Calculated properties

Formula & Symmetry & Case & Theory & Remark & Result \\
\hline
Hf2 O6 Zr1 & C2/m, No. 12 & - & r2SCAN0 & without LO-TO splitting & highest optical phonon frequency at Γ 879 cm^-1 \\
NaIrSe2 & P63/mmc & - & r2SCAN+rVV10 & - & incompressibility 69 GPa \\
AgCuGa2Te2Se2 & C2 & (20-1) surface & r2SCAN+rVV10 & - & surface energy γ 0.42 J m-2 \\
Ca6CuSn2N & Fm-3m & temperature: 600, doping: 19 & scattering in proportion to the density of states in r2SCAN with spin-orbit coupling & - & Seebeck coefficient at 600 K and an electron concentration of 10¹⁹ cm⁻³ (scattering rate proportional to the DOS) -309 μV K⁻¹; thermopower at 600 K for 10¹⁹ cm⁻³ hole doping with a scattering rate proportional to the density of states 470 μV K⁻¹ \\
Au1 Se1 & C2/m, No. 12 & - & r2SCAN+D4 & - & shear modulus μ 11 GPa; elastic modulus 30 GPa \\
Ge1 Pt1 Sr1 & P2$_{1}$3, No. 198 & - & r²SCAN & - & shear modulus μ 22 GPa; elastic modulus 61 GPa \\
Al1 As3 Na6 & P6$_{3}$/m, No. 176 & - & r²SCAN & - & shear modulus μ 14 GPa; elastic modulus 36 GPa \\
GeSi11C12 & Pm & (310) surface & r²SCAN & - & surface energy γ 2.55 J m-2 \\
As6 K2 Si3 Sn1 & C2/c, No. 15 & - & HSE & - & calculated E$_{g}$ 1.16 eV \\
Be2 Ca1 Zn9 & I4$_{1}$/amd, No. 141 & (210) surface & r²SCAN & - & surface energy γ 1.19 J m-2 \\
NaBaTaNbO5N & P4mm & - & r2SCAN+rVV10 & - & incompressibility 153 GPa \\
Pr2OCl3 & C2/m & - & Boltzmann equation in r2SCAN+rVV10 & - & fractional contribution of intermode tunnelling to κ$_{ph}$ at T = 300 K from the phonon Boltzmann equation in r2SCAN 3.00 %; κ$_{ph}$ anisotropy ratio (max/min, 300 K, r2SCAN-BTE) 3.17; lattice contribution to the thermal conductivity along the least conducting axis at 300 K, calculated by solving the BTE with the r²SCAN functional 1.93 W m⁻¹ K⁻¹; mean fractional phonon linewidth at T = 300 K from r²SCAN Boltzmann transport calculations 1.50 %; direction-averaged lattice thermal conductivity κ$_{L}$ at 300 K from dispersion-corrected r2SCAN 3.8 W m⁻¹ K⁻¹ \\
Cu3 Mg2 Mn1 Sb3 & Imm2, No. 44 & double counting: following, bands: r2scan, kelvin: 600 & r2SCAN+DMFT at 600 K with no U on the anions & with mostly assumed scattering & S²σ (paramagnetic, DMFT, T = 600 K) 0.3 μW/(cm K²); κ$_{el}$ (DMFT, PM phase, T = 600 K) 5.8 W m⁻¹ K⁻¹ \\
As4 Ga2 Se1 Sn1 Zn2 & I-4m2, No. 119 & temperature: 300, mass of: Sn, mass: 72.0 & Boltzmann equation in PET-MAD, on a structure that the potential relaxed and DFT didn't, with Sn's mass set to 72 & - & average lattice thermal conductivity at 300 K from the Boltzmann transport equation (machine-learned potential, mass of one element changed) 13.88 W m⁻¹ K⁻¹; largest eigenvalue of the κ$_{l}$ tensor at 300 K (Peierls–Boltzmann equation, machine-learned force field, mass of one species rescaled) 15.92 W m⁻¹ K⁻¹; phonon thermal conductivity κ$_{ph}$ in the lowest-κ direction at 300 K, from the Boltzmann equation with an ML potential and a modified mass for one element 9.79 W m⁻¹ K⁻¹; κ$_{L}$,max/κ$_{L}$,min at 300 K with the mass of one element altered (MLIP, BTE) 1.63; MLIP-BTE mean phonon thermal conductivity κ$_{ph}$ at 300 K with no isotopic disorder and the atomic mass of one element replaced 14.27 W m⁻¹ K⁻¹; phonon ⟨Γ/ω⟩ at 300 K (MLIP, BTE, modified mass for one element) 0.82 % \\
S3 Sb2 & R-3m, No. 166 & - & derived from perturbation theory for the dielectric response (r2SCAN) & - & maximum principal refractive index n$_{max}$ 4.35; average Sb BEC 5.44 e \\
Ag3 Al3 Zn5 & P3m1, No. 156 & - & r²SCAN & - & cell volume per atom 16.0 Å³/atom \\
Ti$_{2}$SnC MAX phase & - & (0001) surface & GGA-PBEsol & - & surface energy γ 1.90 J m-2 \\
calcite-type GaBO3 & R-3c & temperature: 300 & HSE & - & κ$_{ph}$ at 300 K along the most thermally conductive direction, from the BTE at the HSE06 level 15.86 W m⁻¹ K⁻¹; Tr(κ$_{L}$)/3 of the isotope-pure crystal at 300 K from the phonon Boltzmann equation with HSE06 15.94 W m⁻¹ K⁻¹; proportion of heat-carrying phonon scattering due to 4-phonon interactions at 300 K (Peierls-Boltzmann equation, HSE06 hybrid functional) 2.9 %; thermal-conductivity-weighted median phonon mean free path at 300 K from HSE06 BTE calculations 34.8 nm; lattice thermal conductivity along the a axis at 300 K from the Boltzmann transport equation with HSE06 15.54 W m⁻¹ K⁻¹; HSE06 phonon thermal conductivity in the b direction at 300 K from Boltzmann transport theory 15.54 W m⁻¹ K⁻¹ \\
RuOs2Al2Ge3 & P-4n2 & (110) surface & r²SCAN & may be polar & surface energy γ 2.11 J m-2 \\
Co4 Fe3 Mn1 & Im-3m, No. 229 & - & r²SCAN & - & formation energy from the elements -0.23 eV per atom \\
B5 F6 N5 Na1 P1 & P1, No. 1 & - & r2SCAN+rVV10 & - & net spin moment 0.00 μ_B/atom \\
I2 Si1 & P-3m1, No. 164 & - & HSE06, on the structure from r2SCAN+rVV10 & - & ε$_{∞}$ (HSE06) 7.83 \\
N1 O2 Ti2 & Immm, No. 71 & - & r2SCAN, from the optical spectrum & - & free-carrier plasma energy 3.09 eV \\
Be1 Lu2 O4 & Pnma, No. 62 & - & r²SCAN & - & net spin moment 0.00 μ_B/atom \\
Ru1 Sb3 & Im-3, No. 204 & - & r²SCAN & - & cell volume per atom 25.4 Å³/atom \\
F3 P1 & P2$_{1}$3, No. 198 & - & r²SCAN & - & cell volume per atom 19.6 Å³/atom \\
Bi1 Sc1 Se2 & R-3m, No. 166 & - & r2SCAN+rVV10 & - & formation energy from the elements -1.23 eV per atom \\
Ir2 S3 Si3 & R-3, No. 148 & - & r2SCAN+rVV10 & - & incompressibility 152 GPa \\
Re3 Si4 Te3 & Im-3m, No. 229 & - & HSEsol & - & formation energy from the elements -0.08 eV per atom \\
Bi2 Ca1 Mg4 Sn1 & P6$_{3}$/mmc, No. 194 & - & AMSET without the carriers' screening of phonons (r2SCAN's bands fitted to HSE06's, with spin-orbit coupling) & - & electron mobility at 900 K (AMSET) 47 cm² V⁻¹ s⁻¹; (S²σ)_max (n-type, T = 900 K, AMSET) 38.8 μW/(cm K²); S (AMSET, n$_{e}$ = 10¹⁹ cm⁻³, T = 900 K) -269 μV K⁻¹; maximum n-type thermoelectric figure of merit at 900 K for an assumed κ$_{L}$ 1.14; second-best-axis μ$_{n}$ at 900 K computed with AMSET 51 cm² V⁻¹ s⁻¹; polar optical phonon scattering rate of electrons in the pure crystal at 900 K 100.1 per ps \\
Cu4 K2 O3 & I4/mmm, No. 139 & - & r2SCAN+U & - & calculated E$_{g}$ (direct) 1.25 eV \\
Dy3 Ga1 O6 & Cmc2$_{1}$, No. 36 & - & r²SCAN & - & κ$_{lat}$ along the a axis at 300 K from the phonon Boltzmann equation in r2SCAN 5.65 W m⁻¹ K⁻¹; lattice thermal conductivity along the b axis at 300 K (BTE, r2SCAN) 4.91 W m⁻¹ K⁻¹; r2SCAN BTE lattice thermal conductivity along c at 300 K 7.29 W m⁻¹ K⁻¹; Λ at κ$_{cum}$/κ$_{L}$ = 0.5 (r2SCAN phonon BTE, 300 K) 72.6 nm; isotope-pure κ$_{ph}$ at T = 300 K, averaged over directions (BTE, r2SCAN) 5.97 W m⁻¹ K⁻¹; 4ph scattering rate Γ$_{4ph}$ normalised by the total rate for heat-carrying modes at 300 K (BTE with r2SCAN force constants) 5.0 % \\